DFT results

We ran r²SCAN+D3(BJ) on the (11-20) facet of BeGePAs (R3m, no. 160) (9.4-Å-thick slab) (remark: doubtful: the gap is so narrow that the bands may be crossed or inverted) and found that its calculated band gap is 0.14 eV.
When the (11-20) facet of B2NP (P3m1, no. 156) (7.2-Å-thick slab) is calculated with HSE06@PBE, the calculated band gap is 1.82 eV.